Calculated properties

Task: estimate the DFT (PBEsol) result for CuMnOS [Pm].
Answer: average Mn-site bond length (first coordination sphere) 2.175 angstrom